Task: estimate the DFT-r2SCAN result for a neutral Snᵢ center in MgLaSn (space group No. 157) (simulation box of 27 atoms).
Answer: density of states within about 0.4 eV of the Fermi level 0.530 states/eV per atom

Q: What does DFT-PBEsol give for a Cd_{Sb} center (4-fold site) in La₂Pd₄AuSb₃ (space group No. 21) (sublattice concentration 1/9)?
A: The density of states within about 0.4 eV of the Fermi level is 0.527 states/eV per atom.

Task: estimate the DFT-r2SCAN result for Hg substituting for Al in FeAl (space group Pm-3m) (6.25% Hg).
Answer: net spin moment of the cell 34 μB and largest spin moment on one atom 2.350 μB

Q: What does DFT-r2SCAN give for a neutral W-on-Mo antisite in W5Mo2 (space group R-3m) (28-atom cell)?
A: The density of states within about 0.4 eV of the Fermi level is 0.467 states/eV per atom.

Task: estimate the PBEsol+DMFT result for Nb₅Mo₄Co (space group No. 123).
Answer: calculated band gap 0.00 eV

Task: estimate the vdW-DF-cx result for a (0001)-oriented Ba₃Sr₃Ca surface (space group No. 176) (6.9-Å-thick slab).
Answer: density of states within about 0.2 eV of the Fermi level 1.277 states/eV per atom

Task: estimate the DFT-HSE06 result for a (110)-oriented Ti₃GeC surface (space group No. 63) (12.1-Å-thick slab).
Answer: work function 3.49 eV

Task: estimate the vdW-DF2 result for Mg₁₂B₂₃C (space group No. 155) (far configuration).
Answer: density of states within about 0.4 eV of the Fermi level 0.212 states/eV per atom

Task: estimate the DFT-HSE06 result for Sr₂Cu₃InSn₄ (space group No. 115).
Answer: density of states within about 0.4 eV of the Fermi level 0.275 states/eV per atom

Q: What does r2SCAN+rVV10 give for WReSn (space group No. 139) (remark: doubtful)?
A: The density of states within about 0.4 eV of the Fermi level is 0.341 states/eV per atom.

Task: estimate the rev-vdW-DF2 result for LiYI₄ (space group No. 10).
Answer: lowest optical phonon at the zone centre (negative if imaginary) 44.17 cm⁻¹

Q: What does PET-OMat-S (machine-learned potential) give for Cu substituting for Pd in BaPdAg2In4 (space group R-3m) (1 in 4)?
A: The substitution energy is 1.35 eV.

Q: What does DFT-r2SCAN give for a (100)-oriented Au₂AgIn surface (space group No. 119) (8.2-Å-thick slab) (remark: doubtful)?
A: The density of states within about 0.2 eV of the Fermi level is 0.353 states/eV per atom.

Task: estimate the DFT-HSE06 result for Ta₆Zn₇ (space group No. 166).
Answer: calculated band gap 0.00 eV

Task: estimate the r2SCAN+rVV10 result for a W_{Pt} center in platinum diselenide (space group No. 166) (sublattice concentration 1/8) (remark: doubtful: a missing or small moment may come from starting with too little spin, or none).
Answer: substitution energy 1.46 eV

Task: estimate the SCAN result for an Au_{Ir} center in Hf₃Ir₂CuAl₃ (space group No. 157) (sublattice concentration 1/6).
Answer: density of states within about 0.4 eV of the Fermi level 0.319 states/eV per atom

Task: estimate the DFT-r2SCAN result for Mg₁₉Sn₂In₃ (space group No. 1) (intermediate pair configuration) (remark: doubtful: the reference from which the result counts may be unsound).
Answer: interaction energy of the pair (negative for attraction) -0.003 eV

Q: What does mBEEF give for a (101̄1)-oriented Ti₂Au₂C surface (space group No. 166) (10.5-Å-thick slab)?
A: The density of states within about 0.2 eV of the Fermi level is 0.524 states/eV per atom.

Q: What does DFT-r2SCAN give for BaEuTi₂O₅ (space group No. 107)?
A: The density of states within about 0.4 eV of the Fermi level is 0.697 states/eV per atom, the spin polarisation near the Fermi level is 61.41 %, the largest spin moment on one atom is 6.796 μB and the energy of mixing from Ba2Ti2O5 and Eu2Ti2O5 in the P4/mmm structure is 16.12 meV/atom.

Task: estimate the DFT-r2SCAN result for a (100)-oriented ZrNiGe surface (space group No. 62) (6.5-Å-thick slab).
Answer: surface energy 2.21 J/m²

Task: estimate the SevenNet-l3i5 (machine-learned potential) result for Fe substituting for Ni in CoNi2CuAl4 (space group R-3m) (1 in 8).
Answer: substitution energy 0.30 eV

Task: estimate the DFT-PBEsol result for a (0001) film of V4Mo (about 9 Å thick ({111} on the underlying cubic axes), with Nb for the outermost V).
Answer: density of states within about 0.2 eV of the Fermi level 1.534 states/eV per atom

Q: What does DFT-HSE06 give for the (001) surface of PtPd8Sn2 (space group Immm) (17.8 Å film)?
A: The calculated band gap is 0.00 eV.

Q: What does DFT-r2SCAN give for a neutral Liᵢ center in hexagonal LaH₃O₃ (simulation box of 28 atoms)?
A: The net spin moment of the cell is 1 μB and the largest spin moment on one atom is 0.028 μB.

Q: What does DFT-HSE06 give for a (101)-oriented Nb₄Sn₃ surface (space group No. 139) (10.6-Å-thick slab)?
A: The density of states within about 0.2 eV of the Fermi level is 0.537 states/eV per atom.

Q: What does DFT-HSE06 give for a neutral Ni_{Pd} center in HfPdNiAl (space group No. 187) (relative to the pure elements, supercell of 32 atoms) (remark: doubtful: it includes the strain energy of another functional's geometry)?
A: The defect formation energy is 0.59 eV.

Task: estimate the DFT (LDA) result for CaGa₂As₂O₇ (space group No. 155) (remark: doubtful: it includes the strain energy of another functional's geometry).
Answer: energy of formation -2.11 eV per atom

Q: What does vdW-DF2 give for a Se_{Cu} center (site 1 of 2) in Cu₃AsS₄ (space group No. 121) (sublattice concentration 1/12)?
A: The density of states within about 0.4 eV of the Fermi level is 0.396 states/eV per atom.

Q: What does DFT-r2SCAN give for a neutral Sr_{Sn} center (site 2 of 3) in Sr₂MgGa₃Sn₄ (space group No. 115) (relative to the pure elements, supercell of 30 atoms)?
A: The defect formation energy is -0.03 eV.

Q: What does WC give for the (001) surface of ZnO2 (space group Pa-3) (7.3 Å film)?
A: The surface energy is 0.93 J/m².

Task: estimate the DFT-HSE06 result for Sr₂ScBiO₆ (space group No. 148).
Answer: calculated widest gap near the Fermi level 3.768 eV and calculated gap between filled and empty levels 3.768 eV

Q: What does DFT-HSE06 give for a (0001)-oriented Mg₂YAs₂ surface (space group No. 164) (13.7-Å-thick slab) (remark: doubtful: it includes the strain energy of another functional's geometry)?
A: The surface energy is 0.67 J/m².